{"formula": "dissociative electron attachment to gas-phase LaOCl yielding Cl⁻ and LaO", "xc": "PBE0-D3(BJ)//ωB97X-D3(BJ)", "remark": "not checked against measurements", "thermochemical onset at 0 K [eV]": 1.36}
{"formula": "the gas-phase dissociative electron attachment e⁻ + AlH(SiH3) → Al(SiH3)⁻ + H", "xc": "r2SCAN-D4//ωB97X-D3(BJ)", "remark": "not checked against measurements", "thermochemical onset at 0 K [eV]": 1.48}
{"formula": "reaction RuCl2(CO)2(g) + e⁻ → RuCl2(CO)(g) + CO⁺(g) + 2e⁻", "xc": "B2GP-PLYP-D3(BJ)//ωB97X-D3(BJ)", "remark": "not checked against measurements", "thermochemical onset at 0 K [eV]": 15.87}
{"formula": "gas-phase dissociative electron attachment e⁻ + HfCl2(NEtMe) → HfCl2⁻ + NEtMe", "xc": "PBE0-D3(BJ)//ωB97X-D3(BJ)", "remark": "not checked against measurements", "thermochemical onset at 0 K [eV]": 2.79}
{"formula": "gas-phase dissociative ionization e⁻ + OMCTS → C7H21O4Si4⁺ (SMILES C[Si]1O[Si](C)(C)O[Si](C)(C)O[Si](C)(C)O1) + CH3 + 2 e⁻", "case": "parent molecule: octamethylcyclotetrasiloxane", "xc": "ωB97M-V//ωB97X-D3(BJ)", "remark": "not checked against measurements", "thermochemical onset at 0 K [eV]": 9.60}
{"formula": "dissociative electron attachment to gas-phase HOF yielding H⁻ and OF", "xc": "PBE0-D3(BJ)//ωB97X-D3(BJ)", "remark": "not checked against measurements", "thermochemical onset at 0 K [eV]": 3.40}
{"formula": "reaction Ru(C2H4)(CO)(g) + e⁻ → Ru(C2H4)(g) + CO⁺(g) + 2e⁻", "xc": "ωB97M-V//ωB97X-D3(BJ)", "remark": "not checked against measurements; a ground state's spin is unsure", "thermochemical onset at 0 K [eV]": 15.87}
{"formula": "gas-phase dissociative electron attachment e⁻ + NtBu → tBu⁻ + N", "case": "parent molecule: tert-butylnitrene", "xc": "B2GP-PLYP-D3(BJ)//ωB97X-D3(BJ)", "remark": "not checked against measurements", "thermochemical onset at 0 K [eV]": 3.11}
{"formula": "gas-phase dissociative ionization e⁻ + AuMe(N2) → Au(N2) + CH3⁺ + 2 e⁻", "xc": "ωB97M-V//ωB97X-D3(BJ)", "remark": "not checked against measurements; a ligand is only loosely held, with no true bond", "thermochemical onset at 0 K [eV]": 12.82}
{"formula": "gas-phase ion-pair formation e⁻ + ZnEt2(OH2) → ZnEt(OH2)⁺ + C2H5⁻ + e⁻", "xc": "B2GP-PLYP-D3(BJ)//ωB97X-D3(BJ)", "remark": "not checked against measurements", "thermochemical onset at 0 K [eV]": 8.59}
{"formula": "the gas-phase dissociative electron attachment e⁻ + GeMe2(iPr) → GeMe(iPr) + CH3⁻", "xc": "ωB97M-V//ωB97X-D3(BJ)", "remark": "not checked against measurements", "thermochemical onset at 0 K [eV]": 2.01}
{"formula": "Fe(CO)4⁻ formation from gaseous Fe(CO)4(OH2) by electron-induced dipolar dissociation with loss of H2O⁺", "xc": "ωB97M-V//ωB97X-D3(BJ)", "remark": "not checked against measurements; the double hybrid and the other functionals disagree", "thermochemical onset at 0 K [eV]": 10.89}